Computed values

compound, symmetry, case, functional, result
Ag5Pb2O6, P-31m, -1.2% uniaxial strain along [0001], PET-OMat-S (machine-learned potential), strain-induced change in total energy 0.813 meV per atom; uniaxial stress (tension positive) -1.357 GPa
KMgSb, P4/nmm, -, LDA, average electron effective mass 0.27 m₀
TiCrI6, R3, -, rVV10, E_f -0.96 eV per atom
Ga4AlAs5, I-4, -2.4% biaxial strain in the (001) plane, r2SCAN+rVV10, harmonic average of the effective mass of holes over crystal directions 0.152 m₀